Q: What does HSE06 on r2SCAN geometries give for an O atom (bonded to 1 In, 1 Ga and 1 Zn at 1.84 to 2.16 Å) in low-density amorphous structure of InGaZnO4 at 5.53 grams per cubic centimetre (defect-free quenched configuration #1) (remark: such values missed their lab check; a learned potential made the glass)?
A: The nuclear quadrupole coupling constant C_Q of ¹⁷O is 4.77 MHz.

Task: estimate the r2SCAN+rVV10 result for the etch step (*O)2SiF2 + Cl2(g) → (*O)SiClF2 + *OCl (Cl2 breaking the Si-O back bond; once the site has reacted with 1 HF) on amorphous SiO2 terminated with free OH groups at 1.4 per nm² (at the silicon atom that originally has 1.58 and 1.58 Å Si-F bonds and 1.59 and 1.60 Å Si-O bonds, losing the 1.59 Å bond, 1.45 nm² per cell) (remark: this method missed its lab check on barriers; a lower path may exist; one patch of a glass that a learned potential made; one site of one small amorphous model; the surface is metastable, as it has a lower form).
Answer: E_act (adsorbed reactants → TS) 2.98 eV, barrier height relative to the separated reactants 2.60 eV, reverse activation barrier 1.32 eV and ΔE‡_overall (maximum of Ej − Ei with state j after state i) 2.98 eV

Task: estimate the HSE06 ΔSCF on r2SCAN+rVV10 geometries result for a surface O atom (bonded to Hf, and to Hf of the adsorbate; level with the adsorbate-free surface's top heavy atom) beside the adsorbed product of the step O-H* + O-HfBr3* → (O)2HfBr2* + HBr (earlier: HfBr4 binds at O-H and loses Br as HBr) on OH-terminated m-HfO2(-111) (terminal OH: 2.3 nm⁻², bridging OH: 2.3 nm⁻²) (surface coverage 0.76 nm⁻²) (remark: its lab check passed, but had no case like this; the product may have lower forms).
Answer: O 1s BE (vs. E_vac of the adsorbate-free surface, one-point calibration to experiment) 534.59 eV and O 1s relative binding energy (substrate line set to zero) -0.60 eV